Simulation summary

Ti at the fcc Cu Σ13 (320)[001] symmetric tilt boundary, substituting on the most open Cu site, one solute atom per 0.69 nm² by r²SCAN (remark: this method missed its lab check) -> energy of the segregated solute minus that of the solute on a substitutional site in bulk Cu -0.57 eV